C8H12O3 (P-1)
functional: r2SCAN+rVV10
hole effective mass at 3 degrees from the crystallographic a direction: 6.5 m₀
hole effective mass mh* at 5° from the (001) normal: 8.6 m₀

Ba2Pt5Au12 (R-3m)
functional: r²SCAN
Vzz(Ba): 1.87 ×10²¹ V/m²
asymmetry parameter η of the Ba EFG tensor: 0.00
modulus of the barium nuclear quadrupole coupling e²Qq/h: 10.6 MHz
highest ν_NQR(Ba): 5.32 MHz